{"formula": "bis(cyclopentadienyl)ruthenium adsorbed on a bare Ni(111) slab", "case": "non-dissociative adsorption, θ = 1.20 nm⁻²", "xc": "rev-vdW-DF2", "remark": "partly dissociated, with a bond stretched by over 18%; at best metastable, as a reacted form is lower in r2SCAN+rVV10", "d_min(Ru_ads-Ni_surf) [Å]": 2.45}